HSE06 predicts that the (F<sub>i</sub> + Ba<sub>Hf</sub>) complex in monoclinic HfO<sub>2</sub> [P2<sub>1</sub>/c, no. 14] (charge 0, spin 1/2, about C1 symmetry, nucleus: O with 3 Hf at 2.06 to 2.18 Å and 1 Ba at 2.52 Å, 4.79 Å from the atom with the most spin) (remark: a lower, rearranged state exists) has an isotropic part of the ¹⁷O hyperfine tensor of -5.12 MHz, an anisotropic ¹⁷O hyperfine coupling constant b (A∥ = a + 2b) of -2.44 MHz, a C<sub>Q</sub>(¹⁷O) of 0.42 MHz, an EFG asymmetry parameter η of 0.86, a N↑ − N↓ in the atom's Voronoi cell of 0.014 electrons and a PAW-sphere s spin population of the atom of 0.001 electrons.

PBEsol on HSE06 geometries gives the point defect Rh<sub>Zr</sub> in monoclinic ZrO<sub>2</sub> (charge +2, spin 3/2, about C1 symmetry, nucleus: O with 3 Zr at 2.18 to 2.25 Å and 1 O at 2.49 Å, 2.87 Å from the atom with the most spin) (remark: a lower, rearranged state exists) an isotropic part of the ¹⁷O hyperfine tensor of -6.53 MHz, an anisotropic ¹⁷O hyperfine coupling constant b (A∥ = a + 2b) of -23.6 MHz, a C<sub>Q</sub>(¹⁷O) of -6.04 MHz and a N↑ − N↓ in the atom's Voronoi cell of 0.490 electrons.

PBEsol on HSE06 geometries gives the point defect Nb<sub>Al</sub> in α-Al<sub>2</sub>O<sub>3</sub> (charge +1, spin 1/2, about C1 symmetry, nucleus: O with 3 Al at 1.86 to 2.03 Å and 1 Nb at 2.09 Å, 2.09 Å from the atom with the most spin) an isotropic part of the ¹⁷O hyperfine tensor of -2.95 MHz, an anisotropic ¹⁷O hyperfine coupling constant b (A∥ = a + 2b) of -4.72 MHz, a C<sub>Q</sub>(¹⁷O) of 2.62 MHz and a N↑ − N↓ in the atom's Voronoi cell of 0.042 electrons.